Simulation summary

According to DFT-PBEsol, a neutral O interstitial in CdZn6Se7 (R3m) (42-atom cell, from the pure elements) has an E_f of 0.01 eV.
According to optB86b-vdW, a neutral Ni-site vacancy (12-fold site) in AsNi5Zr (P4/mmm) (28-atom cell, from the pure elements) (remark: doubtful: it includes the strain energy of another functional's geometry) has an E_f of 1.58 eV.
According to DFT-HSE06, a neutral Ba-site vacancy (next to 9 Ba, 2 In and 2 Mg) in Ba6InMg2 (Fmmm) (27-atom cell, from the pure elements) (remark: doubtful: it includes the strain energy of another functional's geometry) has an E_f of 1.55 eV.
At the vdW-DF3-opt1 level, a neutral Zr antisite on the Sn site in a sheet of S6SnTiZr (36-atom cell, from the pure elements) (remark: doubtful: it includes the strain energy of another functional's geometry) shows an E_f of -4.02 eV.
At the r²SCAN+rVV10 level, the neutral Fe self-interstitial in FeS6Ti3 (P-31c) (40-atom cell, from the pure elements) (remark: doubtful: it includes the strain energy of another functional's geometry) shows an E_f of 0.29 eV.
At the DFT-r2SCAN level, a neutral Ti-site vacancy (site 3 of 3) in Fe4Ti3Zr (P4/mmm) (32-atom cell, from the pure elements) shows an E_f of 4.57 eV.
According to DFT-r2SCAN, a neutral Nb-site vacancy in Na3NbS2Se2 (Fmm2) (32-atom cell, from the pure elements) has an E_f of 4.89 eV.
According to DFT-PBEsol, a neutral Zn interstitial in SrZnB2O5 (C2) (27-atom cell, from the pure elements) has an E_f of 2.37 eV.
At the DFT-HSE06 level, a neutral S antisite on the As site in As2La6S3Se (C2/m) (36-atom cell, from the pure elements) (remark: doubtful: it includes the strain energy of another functional's geometry) shows an E_f of -0.83 eV.
According to DFT-r2SCAN, a neutral Cd antisite on the Na site (site 2 of 2) in CdCl6Na2Sn (R3) (30-atom cell, from the pure elements) has an E_f of 3.36 eV.
At the r²SCAN+SOC level, a neutral Al antisite on the Ga site (next to 3 P and 1 Sb) in Al2Ga4P3Sb3 (Pm) (24-atom cell, from the pure elements) shows an E_f of -0.36 eV.
At the PET-MAD-S 1.6 (machine-learned potential) level, a neutral Au-site vacancy (next to 3 Au, 3 In and 6 Pd) in Au3In2Pd4 (C2/m) (36-atom cell, from the pure elements) shows an E_f of 0.80 eV.